Computed values

LaCeSb (I4/mmm, no. 139) / r²SCAN / net magnetic moment 0.38 μB per atom
Ba(PF6)2 (P-1, no. 2) / r²SCAN+rVV10 / density 3.70 g/cm³ / energy above competing phases -22 meV/atom / cohesive energy 4.52 eV/atom
Li3PO2F4 (P-421m, no. 113) / HSE06 / net magnetic moment 0.00 μB per atom
Bi2Si2O7 (P-1, no. 2), spin polarization neglected / r²SCAN / density 6.52 g/cm³ / cohesive energy 5.34 eV/atom
Ca2MoN3 (C2/m, no. 12) / PBE / volume 16.8 Å³ per atom
NbSn13 (Pm, no. 6) / r²SCAN / density 7.13 g/cm³ / energy above competing phases 122 meV/atom / cohesive energy 3.39 eV/atom / states at Fermi level 0.47 per eV per atom
RbPdH (Cmcm, no. 63) / r²SCAN / calculated band gap 1.07 eV
spinel Na2WO4 / r²SCAN / net magnetic moment 0.00 μB per atom